{"formula": "CH3N(CH)CH2 adsorbed on Al/Ru-terminated RuAl(110)", "xc": "rev-vdW-DF2", "remark": "this method missed its lab check", "E_f [CH4(g)/NH3(g)/H2(g) reference] [eV]": 2.78}
{"formula": "non-crystalline In-Ga oxide of metal composition In:Ga = 3:1", "case": "O atom (bonded to 2 In and 1 Ga; 4.00 Å from the defect) at an O vacancy (charge +2; the missing O was bonded to 2 In and 1 Ga; nearest metals In at 2.3 Å, Ga at 2.3 Å, In at 2.4 Å, Ga at 3.2 Å and In at 3.4 Å)", "xc": "LAK on r2SCAN geometries", "remark": "such values missed their lab check; a learned potential made the glass; includes a lasting rearrangement of the glass", "C_Q(¹⁷O) [MHz]": 4.91}
{"formula": "amorphous In-Ga-Zn oxide (In:Ga:Zn = 2:3:1)", "case": "O atom (bonded to 2 In and 1 Ga; to 3 In and 1 Ga without the defect; 2.98 Å from the defect) at an O vacancy holding one H (charge -1; as H on metal; the missing O was bonded to 3 In and 1 Ga; nearest metals Ga at 2.0 Å, In at 2.3 Å, In at 2.3 Å, In at 2.4 Å and Ga at 2.8 Å)", "xc": "LAK on r2SCAN geometries", "remark": "such values missed their lab check; a learned potential made the glass; it may ionize in a larger cell; metals trap two of the electrons, and in HSE06 such forms are almost never as stable as charge +1; includes a lasting rearrangement of the glass", "C_Q(¹⁷O) [MHz]": 4.79}
{"formula": "non-crystalline In-Ga oxide of metal composition In:Ga = 1:2", "case": "O atom (bonded to 1 In and 2 Ga; 3.02 Å from the defect) at interstitial H (charge +1; as a hydroxyl; nearest metals Ga at 2.4 Å, In at 2.6 Å, In at 2.7 Å, In at 3.0 Å and Ga at 3.1 Å)", "xc": "r²SCAN", "remark": "not checked against measurements; a learned potential made the glass; without the cell's charged background, about 0.2 eV higher per unit of positive charge; with the core hole its sign may differ", "O 1s XPS binding energy shift (initial-state approximation) referenced to the mean of all O sites in the defect-free film [eV]": -0.38, "initial-state O 1s core-level binding energy shift relative to the same atom in the defect-free structure [eV]": 0.08}
{"formula": "reaction WO2(OH)-OWO2OH + CH3COOH (aq, W-O cleavage, WO3 cluster model)", "case": "3 further explicit waters, etchant at 1 mol/L, a path on which the metal first binds the new group", "xc": "r2SCAN-D4/SMD//B3LYP-D4", "remark": "this method missed its lab check; the change with temperature is unreliable; the metal has fewer neighbors than in many solids, so may react far more easily than its film; the metal may hold too few waters; ωB97M-V's barriers on metals are below measured ones; forms with a further bridge, which can be much lower, were left out", "base-10 logarithm of the per-bond Eyring rate in s⁻¹ at 80 °C and an etchant concentration of 1 mol L⁻¹": 6.8}
{"formula": "amorphous In-Ga-Zn-O (In:Ga:Zn = 10:1:1)", "case": "O atom (bonded to 4 In at 2.09 to 2.35 Å), defect-free, quenched sample 5", "xc": "HSE06 on r2SCAN geometries", "remark": "such values missed their lab check; a learned potential made the glass", "C_Q(¹⁷O) [MHz]": 3.11}
{"formula": "monoclinic Al7BN8", "sg": "Cm", "case": "Ba_B, an ordered alloy", "xc": "r²SCAN", "remark": "this charge state isn't settled", "Ba site-projected magnetic moment inside the PAW augmentation sphere, defect charge +2 [μ_B]": 0.06}
{"formula": "e⁻ + Y(iPr)Cl2 → YCl2⁺ + iPr + 2 e⁻ (gas-phase DI)", "xc": "ωB97M-V//ωB97X-D3(BJ)", "remark": "not checked against measurements", "thermochemical threshold Eth(0 K) [eV]": 9.22}
{"formula": "five-coordinate site of CrF3(01-12)", "case": "reaction Cr(hfac)2* + F* + Hhfac(g) → Cr(hfac)3* + HF(g) at a top Cr atom (originally bonded to 5 F), 1.27 nm² cell", "xc": "rev-vdW-DF2//r2SCAN+rVV10", "remark": "not checked against measurements; a state may be metastable; crowded by its periodic images; its electronic state is in doubt", "reaction energy of the ligand uptake step [eV]": 1.36}
{"formula": "hydroxylated monoclinic ZrO2(001), with 7.5 bridging OH per nm²", "case": "reaction O-Zr(C5H5)(NMe2)2* + H2O → O-Zr(C5H5)(NMe2)(OH)* + HNMe2 (co-reactant's ligand exchange; following O-H* + ZrCp(NMe2)3 → O-Zr(C5H5)(NMe2)2* + HNMe2; the grafted Zr is bonded to two O and one OH of the surface), 1.07 nm² cell", "xc": "transition-state theory on RPBE//r2SCAN+rVV10", "remark": "r2SCAN+rVV10 missed its lab check on barriers; a higher saddle may lie on the way; the barrier may be largely the molecule's release from another site", "log10(r/s⁻¹) per free site from the gas at 1 Torr and 100 °C": -8.6, "log10(r/s⁻¹) per free site from the gas at 1 Torr and 200 °C": -6.4, "log10(r/s⁻¹) per free site from the gas at 1 Torr and 300 °C": -5.0, "log10(r/s⁻¹) per free site from the gas at 1 Torr and 400 °C": -3.9}
{"formula": "diamond cubic Si", "case": "B_Si-Ni_i, charge 0, spin 1/2, about Cs symmetry, nucleus: Ni with 1 B at 2.10 Å and 7 Si at 2.44 to 2.77 Å, part of the defect and with the most spin", "xc": "DD-PBE0 on HSE06 geometries", "remark": "transition-metal guests' couplings missed their lab check; another electronic state than HSE06's; the orbital term is left out, and may be large", "dipolar hyperfine parameter T for ⁶¹Ni (A∥ = A_iso + 2T) [MHz]": -13.7}
{"formula": "gaseous PtBr3", "case": "name: platinum tribromide", "xc": "binary-encounter-Bethe (BEB) theory on G0W0 levels//ωB97X-D3(BJ)", "remark": "not checked against measurements", "electron-impact ionization rate constant (Maxwellian EEDF, Te = 2 eV) [m³/s]": 6.5e-16, "electron-impact ionization rate constant (Maxwellian EEDF, Te = 3 eV) [m³/s]": 5.2e-15, "electron-impact ionization rate constant (Maxwellian EEDF, Te = 5 eV) [m³/s]": 3.2e-14, "electron-impact ionization rate constant (Maxwellian EEDF, Te = 10 eV) [m³/s]": 1.5e-13}